{"formula": "Y4GeBiSe2", "sg": "P2/m", "xc": "r2SCAN+rVV10", "elastic constant (C11) [GPa]": 126, "elastic constant (C12) [GPa]": 37.2, "elastic constant (C13) [GPa]": 46.9, "elastic constant (C22) [GPa]": 131, "elastic constant (C23) [GPa]": 50.6, "elastic constant (C33) [GPa]": 119}
{"formula": "SbBO3", "sg": "P21/c", "xc": "r2SCAN+rVV10", "elastic constant (C44) [GPa]": 57.6, "elastic constant (C55) [GPa]": 31.2, "elastic constant (C66) [GPa]": 22.7, "elastic constant (C15) [GPa]": -11.2, "elastic constant (C25) [GPa]": -6.2, "elastic constant (C35) [GPa]": -8.2}